Relaxed structures from a DFT study of a free-standing (110) film of 3 cation layers cut from monoclinic (P21/c) Hf0.5Zr0.5O2; Hf and Zr in alternate planes, bare

They can include metastable forms, forms that only their symmetry keeps from distorting, and reference structures, such as a clean host or a free molecule. Many lattices were held, and may come from another functional. Learned potentials proposed many of the starting structures, and made any amorphous part.

A film (3 Hf, 12 O and 3 Zr atoms), relaxed in r2SCAN+rVV10:
18
Lattice="5.2694 0 0 -0.8172 7.2492 0 0 0 18.7" pbc="T T F"
O 1.224 4.187 7.02
Zr 2.011 2.389 7.683
O 3.151 0.327 7.933
O 0.655 0.465 7.918
Hf 1.011 5.977 7.91
O 3.696 3.222 8.064
O 2.285 5.425 9.354
Zr 4.486 0.069 9.491
O -0.295 5.575 9.455
O 1.772 2.649 9.589
Hf 3.653 3.861 10.057
O 4.475 1.968 10.313
Zr 1.204 5.762 11.179
Hf 0.951 2.382 11.324
O 2.935 6.673 11.319
O 1.15 0.361 11.369
O -0.163 4.1 11.55
O 2.345 3.871 11.68

A film (3 Hf, 12 O and 3 Zr atoms), relaxed in r2SCAN+rVV10:
18
Lattice="5.2694 0 0 -0.8172 7.2492 0 0 0 19.1" pbc="T T F"
O -0.269 5.998 7.008
O 3.863 2.554 7.077
O 2.51 6.298 7.142
Hf 4.464 0.683 7.532
Zr 3.764 4.609 7.737
O 0.946 1.026 8.415
O 1.743 4.237 8.373
Hf 1.065 6.33 8.645
O 3.32 0.687 9.137
Zr 2.109 2.473 9.291
O 4.331 5.9 9.373
O 4.006 3.284 9.595
O 1.567 6.004 10.596
O 1.338 2.823 11.031
Zr 3.373 6.453 11.101
Hf 4.692 3.059 11.416
O 4.266 1.153 11.79
O 4.029 4.821 12.092
